DFT results

crystal & symmetry & system & theory & result \\
\hline
CoAg3C6N6 & P-31m, no. 162 & - & HSE06 hybrid DFT & calculated Eg^dir 4.981 eV \\
AgMnInTe3 & P1, no. 1 & +3% biaxial strain in the (100) plane, other dimensions held & WC & maximum local spin moment 4.244 μ_B \\
Ga2NSb & Pmc21, no. 26 & at 8 GPa & GGA-PBEsol & D(E) averaged from about 0.2 eV below to about 0.2 eV above EF 0.229 states/eV per atom \\
MnNi5 & Cmmm, no. 65 & - & GGA-PBEsol & minimum optical phonon frequency ω_min at the Γ point (imaginary modes negative) 192.4 cm^-1 \\
Pd2Cd5Au & Cmmm, no. 65 & - & GGA-PBEsol & E_form -0.26 eV per atom \\
Mg3VO4 & P2/c & - & GGA-PBEsol & net spin moment 0.00 Bohr magnetons per atom \\
BaAlAgGe2 & I-4m2, no. 119 & - & BEEF-vdW & E_form -0.32 eV per atom \\
TiNiSi2 & P4/nmm, no. 129 & - & r2SCAN meta-GGA & cell length a 3.576 Å; lattice constant c 8.292 Å; density 5.098 g/cc; mean distance to the closest neighbouring atom 2.440 Å \\